Simulation summary

Compound, Case, Theory, Remark, Hirshfeld moment of Al [μB], Net spin moment [μB]
one aluminum atom on free-standing monolayer 1H-MoS2 with oxygen in place of one sulfur of the upper face, "relaxed adsorption geometry, approach from above", r2SCAN+rVV10, the spin state depends on the k-mesh, 0.00, 1